Simulation summary

PBEsol predicts that AlAg₂Ca₃ (space group Cmmm, #65) has a lowest ω_opt(Γ) (< 0 if imaginary) of 30.88 cm-1. SCAN predicts that ordered Ta₀.₅Nb₀.₅W₂ (space group Cmm2, #35) has a DOS within ~0.2 eV of EF of 0.487 states/eV per atom.